Ni$_{2}$PdAsTe (space group P2$_{1}$/m) by DFT (r2SCAN) (remark: metallic, and in good metals electrons carry most of the heat) -> Pugh ratio (K/G) 2.38, longitudinal sound velocity v$_{L}$ 3.73 km s⁻¹, transverse sound velocity 1.93 km s⁻¹, Debye velocity 2.17 km s⁻¹, Debye characteristic temperature 252 K, minimum lattice contribution to the thermal conductivity 0.64 W/(m K)
ZrCu$_{4}$Ga intermetallic (space group F-43m) by DFT (r2SCAN) -> average atomic basin volume of zirconium from Bader analysis 14.1 Å3, average atomic basin volume of copper from Bader analysis 13.0 Å3, average atomic basin volume of gallium from Bader analysis 16.3 Å3
Na5Ti2Si2O9(PO4) (space group P-1) by DFT (r2SCAN) -> bulk modulus B$_{0}$ 94 GPa
Y$_{5}$PS$_{5}$ (space group C2/m) by DFT (r2SCAN) -> average Y Bader charge 1.88 e, average P Bader charge -2.04 e, average S Bader charge -1.47 e
barium magnesium neptunium oxide (Ba$_{3}$MgNp$_{2}$O$_{9}$) (space group P-3m1) by DFT (r2SCAN) -> volume 15.5 Å³/atom
yttrium magnesium selenide (YMgSe$_{2}$) (space group R3m) by DFT (r2SCAN) -> Y 4d electron count per atom (filled states) 2.1, Se 4p electron count per atom (filled states) 5.0, E$_{F}$-referenced center of mass of the occupied Se 4p partial DOS -4.60 eV
Sr$_{2}$La$_{2}$CuTi$_{3}$O$_{12}$ (space group P4/mmm) by DFT (r2SCAN) -> formation energy from the elements -3.24 eV per atom
BaPd$_{2}$In$_{2}$Ga intermetallic (space group P4/mmm) by DFT (r2SCAN) -> formation energy from the elements -0.58 eV per atom
La2Pd3Si3 (space group Pmmn) by DFT (r2SCAN) -> average La Bader charge 1.59 e, average Pd Bader charge -0.89 e, average Si Bader charge -0.17 e
yttrium scandium neptunium oxide (YScNpO$_{6}$) (space group P-31c) by DFT (r2SCAN) -> separation of the two highest valence bands in the VBM spin channel 0.00 eV, energy separation between the spin-up and spin-down valence-band maxima 0.63 eV
La$_{3}$NiPt intermetallic (space group P2$_{1}$/m) by DFT (r2SCAN) (remark: metallic, and in good metals electrons carry most of the heat) -> Pugh ratio (K/G) 2.90, longitudinal sound velocity v$_{L}$ 2.73 km s⁻¹, transverse sound velocity 1.33 km s⁻¹, Debye velocity 1.49 km s⁻¹, Debye characteristic temperature 148 K, minimum lattice contribution to the thermal conductivity 0.33 W/(m K)
ZnInF4 (space group P1) by DFT (r2SCAN) -> energy above hull (E$_{hull}$) 54 meV per atom, crystal binding energy relative to isolated atoms 3.72 eV per atom, volumetric mass density 5.70 g/cm^3
ScRh$_{2}$Sn$_{2}$ intermetallic (space group Pmmn) by DFT (r2SCAN) -> total DOS at the Fermi energy calculated with SOC 0.31 per eV per atom
Y3Co6Al2 (space group Im-3m) by DFT (r2SCAN) -> d ln M/d ln V 1.17, bulk modulus (K) 101 GPa
ErAl3 (space group Pm-3m) by DFT (r2SCAN) -> free-carrier plasma energy without interband screening 6.10 eV, energy of the lowest plasmon mode 15.33 eV, solar absorptance of an opaque sample 40 %, visible light transmittance of a 10 nm film 12 %, average interband dielectric loss factor ε″ over the 800–2500 nm band 11
manganese iron nitride (MnFe$_{3}$N$_{4}$) (space group I-42m) by DFT (r2SCAN) (remark: metallic, and in good metals electrons carry most of the heat) -> Pugh ratio (K/G) 3.01, longitudinal sound velocity v$_{L}$ 6.57 km s⁻¹, transverse sound velocity 3.15 km s⁻¹, Debye velocity 3.54 km s⁻¹, Debye characteristic temperature 476 K, minimum lattice contribution to the thermal conductivity 1.5 W/(m K)
Na$_{2}$CoGeO$_{4}$ (space group Pc) by r2SCAN+U -> m$_{e}$*[010] 0.38 m_e, electron effective mass at 11° from the a axis 0.40 m_e, effective mass of electrons at an angle of 11° to the normal of the ab plane 0.41 m_e
scandium platinum carbide (Sc$_{6}$Pt$_{2}$C) (space group P2$_{1}$/c) by DFT (r2SCAN) -> worst-axis resistivity scaling figure of merit ρ$_{0}$ × λ 44.4 ×10⁻¹⁶ Ω m²
CoAl5 (space group I4/mcm) by DFT (r2SCAN) -> reflectivity for light of wavelength 450 nm 61 %, reflectivity for light of wavelength 550 nm 56 %, reflectivity for light of wavelength 633 nm 58 %, reflectivity for light of wavelength 650 nm 59 %
spinel MnFe2O4 (space group Fd-3m) by r2SCAN+U -> effective DOS N$_{v}$ (T = 300 K) 5.1e+19 cm^-3, separation of the two highest valence bands in the VBM spin channel 0.00 eV, energy separation between the spin-up and spin-down valence-band maxima 0.78 eV
Ba2MgZn3Sn4 (space group P-4m2) by DFT (r2SCAN) -> electronic density of states at the Fermi level N(E$_{F}$) 0.23 per eV per atom
Ti4Zn3Al (space group Pmmm) by DFT (r2SCAN) -> total magnetic moment per atom 0.00 μB/atom
Sr$_{5}$Ge$_{2}$Sb$_{2}$ (space group Cmce), 121Sb Mössbauer effect by r2SCAN+rVV10 -> antimony isomer shift referenced to InSb 1.33 mm/s, electric quadrupole interaction parameter eQV_zz for antimony 1.00 mm/s, principal EFG component V$_{zz}$ at the Sb site 2.29 ×10²¹ V/m², EFG asymmetry (Sb) 0.98
silver gold sulfide (AgAuS$_{3}$) (space group P2$_{1}$/c) by r2SCAN shifted to the HSE06 gap -> long-wavelength refractive index 2.63, electronic part of the relative permittivity (ε$_{el}$) 6.91, refractive index at a wavelength of 589 nm 2.91, long-wavelength birefringence 0.234, 589 nm birefringence 0.328, absorption threshold for vertical transitions at α = 1 μm⁻¹ 1.93 eV